| Compound | Case | Functional | Remark | ¹¹⁵In NQCC (C_Q) [MHz] |
|---|---|---|---|---|
| InGaZnO4 in the amorphous phase | In atom (bonded to 5 O; 3.88 Å from the defect) at an O vacancy holding two H (charge 0; as two H on metals; the missing O was bonded to 1 In, 1 Ga and 1 Zn; nearest metals Ga at 1.8 Å, Zn at 2.2 Å, In at 2.3 Å, Zn at 2.8 Å and Ga at 3.6 Å) | LAK on r2SCAN geometries | such values missed their lab check, which had only other elements; a learned potential made the glass; includes a lasting rearrangement of the glass | -163 |
| amorphous mixed oxide of indium, gallium and zinc in the atomic proportions 2:1:1 | In atom (bonded to 5 O; 2.61 Å from the defect) at interstitial H (charge -1; as a hydroxyl; nearest metals Zn at 2.5 Å, Zn at 2.6 Å, In at 2.6 Å, In at 2.8 Å and Ga at 2.8 Å) | LAK on r2SCAN geometries | such values missed their lab check, which had only other elements; a learned potential made the glass; metals trap two of the electrons, and in HSE06 such forms are almost never as stable as charge +1; includes a lasting rearrangement of the glass | -146 |